Calculated properties

Formula & Case & Theory & Remark & a$_{iso}$(²⁷Al) [MHz] & ²⁷Al dipolar hyperfine coupling b (A$_{∥}$ = a$_{iso}$ + 2b) [MHz] \\
\hline
AlN & vacancy-gallium pair (VAl–GaAl), charge -1, spin 1, about C1 symmetry, nucleus: Al with 4 N at 1.86 to 1.89 Å, 3.8 Å from the atom with the most spin, mean of 2 alike & HSE06 hybrid DFT & the isotropic part lacks core polarization & -14.2 & 0.64 \\
theta-Al$_{2}$O$_{3}$ & silicon-hafnium pair (SiAl–HfAl), charge +1, spin 1/2, on the Al site with 4 O at a mean 1.77 Å and the Al site with 6 O at a mean 1.93 Å, about Cs symmetry, nucleus: Al with 6 O at 1.81 to 2.00 Å, 3.05 Å from the atom with the most spin, mean of 2 alike & PBEsol on HSE06 geometries & this charge is never the stable one; the isotropic part lacks core polarization & 81.7 & 1.57 \\